Computed values

W<sub>2</sub>Ag<sub>4</sub>CuNi (space group P4/nmm, No. 129) by r2SCAN => volume 15 Å³/atom